First-principles data

With r²SCAN+U+rVV10, we obtain for Ag2MoCl6 [P-1] a mean Bader basin volume (Ag) of 20.7 Å³, a mean Bader basin volume (Mo) of 12.3 Å³ and a mean Bader basin volume (Cl) of 25.6 Å³.
With r²SCAN, we obtain for Rh2Te3 [No. 167] a mean Bader basin volume (Rh) of 18.1 Å³ and a mean Bader basin volume (Te) of 26.6 Å³.
With r²SCAN, we obtain for NiAs-type NiBi [No. 194] a mean Bader basin volume (Ni) of 13.9 Å³ and a mean Bader basin volume (Bi) of 24.6 Å³.
With r²SCAN, we obtain for Ca3Pd2Zn7 [R-3m] a mean Bader basin volume (Ca) of 14.4 Å³, a mean Bader basin volume (Pd) of 20.8 Å³ and a mean Bader basin volume (Zn) of 19.4 Å³.
With r²SCAN, we obtain for K4TlY3O8 [No. 166] a mean Bader basin volume (K) of 18.3 Å³, a mean Bader basin volume (Tl) of 17.0 Å³, a mean Bader basin volume (Y) of 12.7 Å³ and a mean Bader basin volume (O) of 15.9 Å³.
Calculations on Tl3Cd2SbO6 [No. 12] with r²SCAN yield a mean Bader basin volume (Tl) of 23.6 Å³, a mean Bader basin volume (Cd) of 14.9 Å³, a mean Bader basin volume (Sb) of 9.3 Å³ and a mean Bader basin volume (O) of 13.0 Å³.
With r²SCAN+U, we obtain for Cr2SiO6 [No. 58] a mean Bader basin volume (Cr) of 6.9 Å³, a mean Bader basin volume (Si) of 2.5 Å³ and a mean Bader basin volume (O) of 11.5 Å³.
With r²SCAN, we obtain for La4RhPtAu2 [No. 10] a mean Bader basin volume (La) of 22.9 Å³, a mean Bader basin volume (Rh) of 30.9 Å³, a mean Bader basin volume (Pt) of 33.0 Å³ and a mean Bader basin volume (Au) of 34.8 Å³.
Calculations on SrFePoO6 [No. 5] with r²SCAN+U yield a mean Bader basin volume (Sr) of 17.9 Å³, a mean Bader basin volume (Fe) of 7.0 Å³, a mean Bader basin volume (Po) of 12.1 Å³ and a mean Bader basin volume (O) of 15.6 Å³.
With r²SCAN, we obtain for Ag3Cl2F3 [No. 8] a mean Bader basin volume (Ag) of 17.6 Å³, a mean Bader basin volume (Cl) of 26.8 Å³ and a mean Bader basin volume (F) of 15.0 Å³.
Calculations on NbV2Rh [No. 40] with r²SCAN yield a mean Bader basin volume (Nb) of 14.9 Å³, a mean Bader basin volume (V) of 11.4 Å³ and a mean Bader basin volume (Rh) of 20.9 Å³.
With r²SCAN, we obtain for Hf2Co2Cu [No. 71] a mean Bader basin volume (Hf) of 14.3 Å³, a mean Bader basin volume (Co) of 15.9 Å³ and a mean Bader basin volume (Cu) of 14.7 Å³.
With r²SCAN+U, we obtain for Rb2MnF6 [No. 225] a mean Bader basin volume (Rb) of 24.9 Å³, a mean Bader basin volume (Mn) of 6.1 Å³ and a mean Bader basin volume (F) of 15.4 Å³.
With r²SCAN, we obtain for CsGdW2O8 [No. 164] a mean Bader basin volume (Cs) of 36.9 Å³, a mean Bader basin volume (Gd) of 15.0 Å³, a mean Bader basin volume (W) of 12.3 Å³ and a mean Bader basin volume (O) of 20.2 Å³.
With r²SCAN, we obtain for TiNbMo2 [Fm-3m] a mean Bader basin volume (Ti) of 10.3 Å³, a mean Bader basin volume (Nb) of 15.5 Å³ and a mean Bader basin volume (Mo) of 19.5 Å³.
Calculations on TlAgPSe3 [P21/c] with r²SCAN+rVV10 yield a mean Bader basin volume (Tl) of 30.5 Å³, a mean Bader basin volume (Ag) of 21.3 Å³, a mean Bader basin volume (P) of 14.8 Å³ and a mean Bader basin volume (Se) of 29.0 Å³.
Calculations on C4H10Cl2S2Zn [No. 14] with r²SCAN+rVV10 yield a mean Bader basin volume (Zn) of 12.7 Å³, a mean Bader basin volume (C) of 9.8 Å³, a mean Bader basin volume (H) of 6.2 Å³, a mean Bader basin volume (S) of 22.4 Å³ and a mean Bader basin volume (Cl) of 33.1 Å³.
With r²SCAN, we obtain for ScZrIr6 [No. 123] a mean Bader basin volume (Sc) of 8.7 Å³, a mean Bader basin volume (Zr) of 10.8 Å³ and a mean Bader basin volume (Ir) of 17.1 Å³.
Calculations on FrLiMnSe2 [No. 119] with r²SCAN+rVV10 yield a mean Bader basin volume (Fr) of 40.3 Å³, a mean Bader basin volume (Li) of 3.5 Å³, a mean Bader basin volume (Mn) of 15.1 Å³ and a mean Bader basin volume (Se) of 38.1 Å³.
Calculations on Sr3(PO4)2 [No. 64] with r²SCAN yield a mean Bader basin volume (Sr) of 17.3 Å³, a mean Bader basin volume (P) of 2.8 Å³ and a mean Bader basin volume (O) of 16.9 Å³.
Calculations on Sr2Pd4ZnGa3 [No. 115] with r²SCAN yield a mean Bader basin volume (Sr) of 18.5 Å³, a mean Bader basin volume (Pd) of 23.4 Å³, a mean Bader basin volume (Zn) of 16.2 Å³ and a mean Bader basin volume (Ga) of 17.3 Å³.
Calculations on LaAgOS [P4bm] with r²SCAN yield a mean Bader basin volume (Ag) of 18.6 Å³, a mean Bader basin volume (La) of 19.5 Å³, a mean Bader basin volume (O) of 13.0 Å³ and a mean Bader basin volume (S) of 24.9 Å³.
Calculations on CdIr2S4 [No. 227] with r²SCAN yield a mean Bader basin volume (Cd) of 21.2 Å³, a mean Bader basin volume (Ir) of 16.1 Å³ and a mean Bader basin volume (S) of 20.1 Å³.
Calculations on SrPb5S6 [No. 12] with r²SCAN+rVV10 yield a mean Bader basin volume (Sr) of 18.6 Å³, a mean Bader basin volume (Pb) of 24.5 Å³ and a mean Bader basin volume (S) of 29.3 Å³.